Simulation summary

α-Sr2CrO4 in I4/mmm, (001) surface, 12.6 Å film by r²SCAN -> electronic density of states near the Fermi level (within about 0.2 eV) 0.453 states/eV per atom, spin polarization near the Fermi level 100 %, maximum spin magnetic moment on a single atom 1.977 μB
BiK2SbS2Se2 in Cm, No. 8 by GGA-PBEsol -> theoretical density 4.742 g/cm³, mean nearest-neighbor separation 2.868 angstrom, lattice constant a 14.32 angstrom, unit-cell parameter b 8.250 angstrom, c 8.873 angstrom, β (conventional cell) 122.5 °